Simulation summary

Q: What does HSE06 hybrid DFT give for Nb on Hf's site next to interstitial F in monoclinic HfO2 (space group P21/c) (charge -2, spin 1, about C1 symmetry, nucleus: Hf with 7 O at 2.01 to 2.27 Å, 3.37 Å from the atom with the most spin)?
A: The Voronoi spin population of the atom is 0.006 electrons and the atomic d spin population ρd (PAW sphere) is 0.005 electrons.

Task: estimate the ωB97M-V/C-PCM//B3LYP-D4 result for the aqueous oxidation of the Si-H bond of SiH(GeH3)2-H (a cluster model of SiGe) by ClO⁻ (3 further explicit waters, etchant at 1 mol/L, multistep oxidation) (remark: this method missed its lab check).
Answer: G(reactant complex) − G(separated reactants) at 25 °C 44.1 kJ mol⁻¹, ΔG_TS1 relative to the sum of the isolated reactants (Si–O bond making, T = 25 °C) 42.7 kJ mol⁻¹, ΔG(INT) vs. separated reactants (adduct, 25 °C) 35.9 kJ mol⁻¹, ΔG of TS2 relative to the separated reactants (H–O formation, Si–H and O–Cl cleavage, 25 °C) 90.4 kJ mol⁻¹ and ΔG of the product complex vs. separated reactants (25 °C) -370.5 kJ mol⁻¹